DFT results

crystal & space group & system & theory & remark & surface energy [J/m²] \\
\hline
Ti3Co2Al3 & P-62m & (10-10) surface, 11.6 Å film & TM & doubtful: it includes the strain energy of another functional's geometry & 2.9 \\
CeAgSi2 & Cmcm & (001) surface, 8.3 Å film & DFT-r2SCAN & doubtful: it includes the strain energy of another functional's geometry & 1.3 \\
KTaO3 & C2/c & (010) surface, 10.6 Å film & HISS & doubtful: it includes the strain energy of another functional's geometry & 0.7 \\
(100) AlCo$_2$Ta$_2$ surface & P4/mbm & 10.2 Å thin film & DFT-r2SCAN & - & 2.8 \\
(010) PdTa$_5$ surface & Cmmm & 13.5 Å thin film & DFT-r2SCAN & - & 2.9 \\
(0001) Ni$_3$S$_2$ surface & R32 & 4.7 Å thin film & r²SCAN+rVV10 & doubtful: it includes the strain energy of another functional's geometry & 1.7 \\
CaSnN2 & R-3m & (11-20) surface, 13.2 Å film & DFT-r2SCAN & - & 1.8 \\
(010) Al$_2$In$_3$N$_2$P$_3$ surface & Imm2 & 3.8 Å thin film & DFT-r2SCAN & - & 0.8 \\
(010) S$_3$Zr$_2$ surface & C2/m & 10.7 Å thin film & DFT (LDA) & doubtful: it includes the strain energy of another functional's geometry & 0.9 \\
(100) CSi$_2$ surface & I$\bar{4}$m2 & 4.9 Å thin film & DFT-HSE06 & doubtful: it includes the strain energy of another functional's geometry & 1.9 \\
(010) AsRhZr surface & Pnma & 5.9 Å thin film & r²SCAN+D3(BJ)+SOC & doubtful: it includes the strain energy of another functional's geometry & 2.4 \\
(110) Ge$_4$La$_2$PdRh surface & Amm2 & 7.7 Å thin film & MACE-MPA-0 (machine-learned potential) & - & 1.0 \\
(11$\bar{2}$0) KLuO$_2$ surface & R$\bar{3}$m & 5.0 Å thin film & DFT-r2SCAN & - & 1.5 \\
(100) BBaF$_5$ surface & Pmn2$_1$ & 9.9 Å thin film & DFT-PBEsol & - & 0.3 \\
(100) As$_2$BaMgSn surface & Cmc2$_1$ & 4.5 Å thin film & WC & doubtful: it includes the strain energy of another functional's geometry & 0.6 \\
IrIn2 & Fm-3m & (110) surface, 8.9 Å film & optB88-vdW & doubtful: it includes the strain energy of another functional's geometry & 1.0 \\
Hf2CN4 & P-3m1 & (11-20) surface, 3.5 Å film & optB88-vdW & - & 1.4 \\
(0001) Al$_3$Mo$_2$V$_2$ surface & R$\bar{3}$m & 6.1 Å thin film & DFT-HSE06 & doubtful: it includes the strain energy of another functional's geometry & 2.3 \\
(10$\bar{1}$1) Co$_2$Sn$_4$Zn surface & R$\bar{3}$m & 7.2 Å thin film & DFT-HSE06 & doubtful: it includes the strain energy of another functional's geometry & 1.0 \\
(0001) Hf$_6$In$_2$N surface & P$\bar{3}$m1 & 5.1 Å thin film & r²SCAN+SOC & doubtful: it includes the strain energy of another functional's geometry & 1.8 \\
(010) Cd$_2$PbSe$_4$Zn surface & Cm & 6.4 Å thin film & DFT-PBEsol & - & 0.2 \\
(110) HfIr$_2$Sc surface & P4/mmm & 11.0 Å thin film & PET-MAD-S 1.6 (machine-learned potential) & - & 2.0 \\
(100) InRh$_3$ surface & Pmmn & 4.5 Å thin film & DFT-PBEsol & - & 1.6 \\
(11$\bar{2}$0) Co$_2$Ni$_2$Pd$_3$ surface & R3m & 3.9 Å thin film & EAM (force field) & - & 1.9 \\
(010) AgNbRb$_2$S$_4$ surface & Fddd & 16.9 Å thin film & rev-vdW-DF2 & doubtful: it includes the strain energy of another functional's geometry & 0.3 \\
(010) BiGaO$_3$ surface & Pmc2$_1$ & 17.6 Å thin film & r²SCAN+rVV10 & - & 1.4 \\
(100) BaBiF$_2$Sr surface & I4mm & 4.1 Å thin film & DFT-r2SCAN & doubtful: it includes the strain energy of another functional's geometry & 0.5 \\
(010) Ge$_4$ScTi surface & Amm2 & 5.6 Å thin film & MACE-MPA-0 (machine-learned potential) & doubtful: the cell's symmetry or starting geometry may have kept it from a lower structure & 1.4 \\
(110) Bi$_4$SeY$_5$ surface & I4/m & 13.7 Å thin film & SevenNet-l3i5 (machine-learned potential) & - & 0.7 \\
(10$\bar{1}$0) Al$_5$Mn surface & P$\bar{6}$2m & 4.0 Å thin film & DFT-HSE06 & doubtful: it includes the strain energy of another functional's geometry & 0.6 \\
(100) Pt$_5$Ti surface & Cmmm & 3.9 Å thin film & HISS & doubtful: it includes the strain energy of another functional's geometry & 2.3 \\
(110) FLa$_2$NSe surface & C2/m & 15.1 Å thin film & r²SCAN+SOC & doubtful: it includes the strain energy of another functional's geometry & 0.9 \\